DFT results

## Pb3Si5 (P3m1)
PET-MAD-S 1.6 (machine-learned potential) results
c44: 6.94 GPa

## Ag3InO2 (Cmce)
DFT-PBEsol results
theoretical density: 7.036 g/cm³
average nearest-neighbour interatomic distance: 2.090 Å
a-axis length: 6.276 Å
length of lattice vector b: 7.765 Å
Ag-site bond length averaged over the 2 nearest neighbours: 2.057 Å

## ScZnAlC2 (P-4m2), at 3 GPa
PET-OMat-S (machine-learned potential) results
average volume per atom: 13.2 A^3/atom

## Ni3Pt2Fe3 (P4mm), -1.5% axial strain in the [110] direction
EAM (force field) results
strain energy per atom: 0.997 meV atom⁻¹
σ_uniaxial (tensile > 0): -1.961 GPa